compound; symmetry; method; result
Hf₂VGa₂; No. 127; r2SCAN; "electrons per atom (filled shells, Ga 4p) 2.5; band centre from the Fermi level (filled shells, Ga 4p) -2.80 eV"
Zr₄RhBi₂; No. 140; r2SCAN; "electrons per atom (filled shells, Zr 4d) 3.0; band centre from the Fermi level (filled shells, Zr 4d) -1.83 eV; electrons per atom (filled shells, Rh 4d) 8.1; band centre from the Fermi level (filled shells, Rh 4d) -3.32 eV; electrons per atom (filled shells, Bi 6s) 1.7; band centre from the Fermi level (filled shells, Bi 6s) -11.20 eV"
LaYTi₂O₆; No. 26; r²SCAN+U; "electrons per atom (filled shells, Ti 3d) 2.1; band centre from the valence band top (filled shells, Ti 3d) -3.53 eV; electrons per atom (filled shells, O 2p) 4.9; band centre from the valence band top (filled shells, O 2p) -4.82 eV"
Ta₂RuPt₆; No. 12; r2SCAN; "electrons per atom (filled shells, Ta 5d) 3.8; band centre from the Fermi level (filled shells, Ta 5d) -3.62 eV; electrons per atom (filled shells, Ru 4d) 7.3; band centre from the Fermi level (filled shells, Ru 4d) -2.79 eV; electrons per atom (filled shells, Pt 5d) 8.9; band centre from the Fermi level (filled shells, Pt 5d) -3.84 eV"
Y₈Ge₃SeS₄; No. 166; r2SCAN; "electrons per atom (filled shells, Y 4d) 2.0; electrons per atom (filled shells, Ge 4s) 1.3; band centre from the Fermi level (filled shells, Ge 4s) -8.37 eV; electrons per atom (filled shells, Ge 4p) 3.2; band centre from the Fermi level (filled shells, Ge 4p) -1.89 eV; electrons per atom (filled shells, Se 4p) 4.6"
YBiFe2O6; R3; r²SCAN+U; "electrons per atom (filled shells, Fe 3d) 5.7; band centre from the valence band top (filled shells, Fe 3d) -5.70 eV; electrons per atom (filled shells, O 2p) 5.1; band centre from the valence band top (filled shells, O 2p) -2.82 eV"
Ca3CmTi4O12; Pm; r²SCAN+U; "electrons per atom (filled shells, Cm 6d) 1.2; band centre from the Fermi level (filled shells, Cm 6d) -6.01 eV; electrons per atom (filled shells, Cm 5f) 7.1; band centre from the Fermi level (filled shells, Cm 5f) -3.44 eV; electrons per atom (filled shells, Ti 3d) 2.0; band centre from the Fermi level (filled shells, Ti 3d) -5.94 eV"
bcc tantalum; -; r2SCAN; "electrons per atom (filled shells, Ta 5d) 4.0; band centre from the Fermi level (filled shells, Ta 5d) -1.70 eV"
Ag₂Ni₃(HPO₄)(PO₄)₂; No. 46; r²SCAN+U; "electrons per atom (filled shells, P 3p) 1.1; band centre from the valence band top (filled shells, P 3p) -6.51 eV; electrons per atom (filled shells, O 2p) 5.1; band centre from the valence band top (filled shells, O 2p) -4.52 eV"
Y₃Pd₂₀Ge₆; No. 225; r2SCAN; "electrons per atom (filled shells, Y 4d) 1.8; band centre from the Fermi level (filled shells, Y 4d) -2.92 eV; electrons per atom (filled shells, Pd 4d) 9.3; band centre from the Fermi level (filled shells, Pd 4d) -3.11 eV; electrons per atom (filled shells, Ge 4s) 1.3; band centre from the Fermi level (filled shells, Ge 4s) -9.95 eV"
Ti2VFe; P4/mmm; r2SCAN; "electrons per atom (filled shells, Ti 3d) 2.9; band centre from the Fermi level (filled shells, Ti 3d) -1.96 eV; electrons per atom (filled shells, V 3d) 3.9; band centre from the Fermi level (filled shells, V 3d) -1.68 eV; electrons per atom (filled shells, Fe 3d) 7.0; band centre from the Fermi level (filled shells, Fe 3d) -1.95 eV"
SrFe(AsO₄)₂; No. 12; r²SCAN+U; "electrons per atom (filled shells, O 2p) 5.0; band centre from the valence band top (filled shells, O 2p) -2.37 eV"
Co₅Zn₃; No. 65; r2SCAN; "electrons per atom (filled shells, Co 3d) 7.8; band centre from the Fermi level (filled shells, Co 3d) -2.79 eV; electrons per atom (filled shells, Zn 3d) 10; band centre from the Fermi level (filled shells, Zn 3d) -7.79 eV"
Hg₅Tl₂Te; No. 8; r2SCAN; "electrons per atom (filled shells, Te 5s) 1.8; band centre from the Fermi level (filled shells, Te 5s) -11.08 eV; electrons per atom (filled shells, Te 5p) 4.6; band centre from the Fermi level (filled shells, Te 5p) -2.38 eV"
SrInTaO₅; No. 15; r2SCAN; "electrons per atom (filled shells, In 5s) 0.5; band centre from the valence band top (filled shells, In 5s) -4.91 eV; electrons per atom (filled shells, In 5p) 0.7; band centre from the valence band top (filled shells, In 5p) -2.95 eV; electrons per atom (filled shells, Ta 5d) 2.3; band centre from the valence band top (filled shells, Ta 5d) -3.47 eV"
ordered Ba₀.₇₅Ca₀.₂₅Ag; No. 123; r2SCAN; "electrons per atom (filled shells, Ba 5p) 6.0; band centre from the Fermi level (filled shells, Ba 5p) -14.41 eV; electrons per atom (filled shells, Ag 4d) 9.9; band centre from the Fermi level (filled shells, Ag 4d) -4.93 eV"
Cs2GaF5; P4/mmm; r2SCAN; "electrons per atom (filled shells, Cs 5p) 5.9; band centre from the valence band top (filled shells, Cs 5p) -4.38 eV; electrons per atom (filled shells, Ga 4s) 0.4; band centre from the valence band top (filled shells, Ga 4s) -4.60 eV; electrons per atom (filled shells, Ga 4p) 0.6; band centre from the valence band top (filled shells, Ga 4p) -2.96 eV"
NaCaNpCl₆; No. 163; r²SCAN+U; "electrons per atom (filled shells, Np 6d) 1.6; electrons per atom (filled shells, Np 5f) 4.2; band centre from the valence band top (filled shells, Np 5f) -0.21 eV; electrons per atom (filled shells, Cl 3p) 5.6; band centre from the valence band top (filled shells, Cl 3p) -3.05 eV"
KZn(HSO4)(SO4)·2H2O; P1; r2SCAN; "electrons per atom (filled shells, S 3p) 1.2; band centre from the valence band top (filled shells, S 3p) -6.13 eV; electrons per atom (filled shells, O 2p) 5.0; band centre from the valence band top (filled shells, O 2p) -3.19 eV"
Na3Ca3GaP4; P63mc; r2SCAN; "electrons per atom (filled shells, Ga 4s) 1.0; band centre from the valence band top (filled shells, Ga 4s) -7.59 eV; electrons per atom (filled shells, Ga 4p) 2.2; electrons per atom (filled shells, P 3p) 4.6; band centre from the valence band top (filled shells, P 3p) -1.63 eV"
C₁₆H₁₆CoN₂O₄; No. 2; r²SCAN+rVV10; "electrons per atom (filled shells, C 2p) 2.6; band centre from the valence band top (filled shells, C 2p) -5.92 eV; electrons per atom (filled shells, O 2p) 4.7; band centre from the valence band top (filled shells, O 2p) -4.35 eV"
AgIn₂Ga; No. 38; r2SCAN; "electrons per atom (filled shells, Ag 4d) 9.7; band centre from the Fermi level (filled shells, Ag 4d) -5.50 eV; electrons per atom (filled shells, In 5s) 1.3; band centre from the Fermi level (filled shells, In 5s) -4.88 eV; electrons per atom (filled shells, In 5p) 1.8; band centre from the Fermi level (filled shells, In 5p) -3.58 eV"
SbO₂F; No. 9; r2SCAN; "electrons per atom (filled shells, Sb 5s) 0.7; band centre from the valence band top (filled shells, Sb 5s) -8.20 eV; electrons per atom (filled shells, Sb 5p) 1.0; band centre from the valence band top (filled shells, Sb 5p) -4.75 eV; electrons per atom (filled shells, O 2p) 5.0; band centre from the valence band top (filled shells, O 2p) -1.79 eV"
Sc₃Pt₃Al₂; No. 193; r2SCAN; "electrons per atom (filled shells, Sc 3d) 1.8; band centre from the Fermi level (filled shells, Sc 3d) -2.43 eV; electrons per atom (filled shells, Pt 5d) 9.0; band centre from the Fermi level (filled shells, Pt 5d) -3.94 eV; electrons per atom (filled shells, Al 3p) 2.4; band centre from the Fermi level (filled shells, Al 3p) -3.90 eV"
LiTlMoO₄; No. 8; r2SCAN; "electrons per atom (filled shells, Tl 6s) 1.9; band centre from the valence band top (filled shells, Tl 6s) -2.33 eV; electrons per atom (filled shells, Tl 6p) 0.5; band centre from the valence band top (filled shells, Tl 6p) -2.36 eV; electrons per atom (filled shells, Mo 4d) 3.4; band centre from the valence band top (filled shells, Mo 4d) -3.77 eV"
La₅Si₂As; No. 140; r2SCAN; "electrons per atom (filled shells, La 5d) 2.2; band centre from the Fermi level (filled shells, La 5d) -1.65 eV; electrons per atom (filled shells, La 4f) 0.1; band centre from the Fermi level (filled shells, La 4f) -1.41 eV; electrons per atom (filled shells, Si 3p) 2.8; band centre from the Fermi level (filled shells, Si 3p) -2.15 eV"
LaPd₂As₂; No. 129; r2SCAN; "electrons per atom (filled shells, La 5d) 2.1; band centre from the Fermi level (filled shells, La 5d) -2.81 eV; electrons per atom (filled shells, La 4f) 0.2; band centre from the Fermi level (filled shells, La 4f) -1.97 eV; electrons per atom (filled shells, Pd 4d) 9.2; band centre from the Fermi level (filled shells, Pd 4d) -3.61 eV"
NiIrB; No. 216; r2SCAN; "electrons per atom (filled shells, Ni 3d) 8.8; band centre from the Fermi level (filled shells, Ni 3d) -2.09 eV; electrons per atom (filled shells, Ir 5d) 7.9; band centre from the Fermi level (filled shells, Ir 5d) -3.72 eV; electrons per atom (filled shells, B 2p) 2.6; band centre from the Fermi level (filled shells, B 2p) -5.15 eV"
CuCoP₂O₇; No. 1; r²SCAN+U; "electrons per atom (filled shells, O 2p) 5.1; band centre from the valence band top (filled shells, O 2p) -3.93 eV"
NaFe2I2Br6; P-1; r²SCAN+U+rVV10; "electrons per atom (filled shells, Fe 3d) 6.0; band centre from the valence band top (filled shells, Fe 3d) -5.72 eV; electrons per atom (filled shells, I 5p) 5.1; band centre from the valence band top (filled shells, I 5p) -1.75 eV; electrons per atom (filled shells, Br 4p) 5.5; band centre from the valence band top (filled shells, Br 4p) -1.75 eV"
LiBa₂Ag₃Sb₄; No. 115; r²SCAN+rVV10; "electrons per atom (filled shells, Sb 5p) 4.2; band centre from the Fermi level (filled shells, Sb 5p) -2.32 eV"
LaAc₃N₄; No. 65; r2SCAN; "electrons per atom (filled shells, La 5d) 1.4; band centre from the Fermi level (filled shells, La 5d) -1.83 eV; electrons per atom (filled shells, La 4f) 0.2; band centre from the Fermi level (filled shells, La 4f) -1.40 eV; electrons per atom (filled shells, Ac 6d) 1.4; band centre from the Fermi level (filled shells, Ac 6d) -1.88 eV"